When α-quartz GeO2 is calculated with r2SCAN, the lowest zone-center optical phonon frequency (negative if imaginary) is 120.9 1/cm. When rhombohedral GeTe (-1.6% biaxial strain in the (10-10) plane) is calculated with PET-OMAD-S (machine-learned potential), the lowest zone-center optical phonon frequency (negative if imaginary) is 71.02 1/cm. We ran revPBE on CdHgSSe in No. 160 (-2% biaxial strain in the (0001) plane) and found that its lowest zone-center optical phonon frequency (negative if imaginary) is 19.48 1/cm. We ran LDA on β-GaS in P63/mmc (+1.5% biaxial strain in the (0001) plane) and found that its lowest zone-center optical phonon frequency (negative if imaginary) is 21.25 1/cm. When As2In5P3 in No. 119 is calculated with SevenNet-0 (machine-learned potential), the lowest zone-center optical phonon frequency (negative if imaginary) is 42.03 1/cm. We ran r2SCAN on TiMo in Cmmm and found that its lowest zone-center optical phonon frequency (negative if imaginary) is 169.4 1/cm. When ScNiZn2 in Fm-3m is calculated with PBEsol, the lowest zone-center optical phonon frequency (negative if imaginary) is 145.9 1/cm. When BaTiO3 in Pm-3m (on the lattice of PbTiO3) is calculated with LDA, the lowest zone-center optical phonon frequency (negative if imaginary) is 87.53 1/cm. We ran GFN1-xTB (tight binding) on GeSi5 in No. 10 (at 1 GPa) and found that its lowest zone-center optical phonon frequency (negative if imaginary) is 65.88 1/cm. When CGe3 in No. 115 is calculated with GFN1-xTB (tight binding), the lowest zone-center optical phonon frequency (negative if imaginary) is 78.41 1/cm. When Mo2W in No. 164 (-1.5% uniaxial strain along [0001]) is calculated with PET-OMat-S (machine-learned potential), the lowest zone-center optical phonon frequency (negative if imaginary) is 171.7 1/cm. When CoCuInNi in No. 216 is calculated with MACE-MPA-0 (machine-learned potential), the lowest zone-center optical phonon frequency (negative if imaginary) is 106.4 1/cm. When wurtzite AlSb in No. 186 (-3% biaxial strain in the (0001) plane) is calculated with PBEsol, the lowest zone-center optical phonon frequency (negative if imaginary) is 41.55 1/cm, the mean clamped-ion dielectric constant is 11.56 and the directionally averaged long-wavelength refractive index is 3.400. As measured, unstrained AlSb (cubic, F-43m) has an electronic permittivity of 10. As measured, unstrained AlSb (zincblende, F-43m) has a refractive index of 3.4 (at 785 nm). We ran PET-OMAD-S (machine-learned potential) on AsBrHgZn in No. 160 and found that its lowest zone-center optical phonon frequency (negative if imaginary) is 15.18 1/cm. We ran r2SCAN on Be2Cd2SeTe3 in No. 5 and found that its lowest zone-center optical phonon frequency (negative if imaginary) is 52.14 1/cm, its mean clamped-ion dielectric constant is 7.136 and its directionally averaged long-wavelength refractive index is 2.671. When In4PSb3 in No. 215 is calculated with r2SCAN, the lowest zone-center optical phonon frequency (negative if imaginary) is 47.09 1/cm. We ran PW91 on CdHgSTe in No. 156 and found that its lowest zone-center optical phonon frequency (negative if imaginary) is 21.83 1/cm. We ran PET-OMat-S (machine-learned potential) on BiEu3P in No. 187 and found that its lowest zone-center optical phonon frequency (negative if imaginary) is 33.21 1/cm. We ran SevenNet-0 (machine-learned potential) on CoFeNi2 in No. 25 and found that its lowest zone-center optical phonon frequency (negative if imaginary) is 80.93 1/cm. We ran MACE-MPA-0 (machine-learned potential) on β-MgPd3 and found that its lowest zone-center optical phonon frequency (negative if imaginary) is 113.8 1/cm. When AlB2-type Ni2Th (on the lattice of ThCu2) is calculated with MACE-MPA-0 (machine-learned potential), the lowest zone-center optical phonon frequency (negative if imaginary) is 51.63 1/cm. We ran PBE+D4 on 3R-AgInO2 and found that its lowest zone-center optical phonon frequency (negative if imaginary) is 74.27 1/cm. We ran MACE-MPA-0 (machine-learned potential) on NiV2 in No. 225 and found that its lowest zone-center optical phonon frequency (negative if imaginary) is 172.9 1/cm. We ran PBE on Ruddlesden-Popper O4SnSr2 in No. 139 and found that its lowest zone-center optical phonon frequency (negative if imaginary) is 78.91 1/cm. We ran r2SCAN on AlCd2 in I4/mmm and found that its lowest zone-center optical phonon frequency (negative if imaginary) is 85.42 1/cm. When MgAl2 in Fd-3m (+0.75% biaxial strain in the (001) plane) is calculated with PBE, the lowest zone-center optical phonon frequency (negative if imaginary) is 113.9 1/cm. When B20 CoSi in P213 (+1.5% biaxial strain in the (111) plane) is calculated with PET-MAD-S 1.6 (machine-learned potential), the lowest zone-center optical phonon frequency (negative if imaginary) is 174.3 1/cm. We ran LDA on BrCs2GeI5 in No. 107 (on the lattice of Cs2SnBrI5) and found that its lowest zone-center optical phonon frequency (negative if imaginary) is 12.22 1/cm. When Ge3Ni4Pt4Si5 in No. 6 is calculated with MACE-MPA-0 (machine-learned potential), the lowest zone-center optical phonon frequency (negative if imaginary) is 53.16 1/cm. When La2MoS2Sb in No. 115 is calculated with MACE-MPA-0 (machine-learned potential), the lowest zone-center optical phonon frequency (negative if imaginary) is 31.02 1/cm. We ran PET-OMAD-S (machine-learned potential) on CdS2Zn in No. 156 (-3% biaxial strain in the (11-20) plane) and found that its lowest zone-center optical phonon frequency (negative if imaginary) is 46.57 1/cm. We ran MACE-MPA-0 (machine-learned potential) on InLiNiZr2 in No. 65 and found that its lowest zone-center optical phonon frequency (negative if imaginary) is 66.33 1/cm.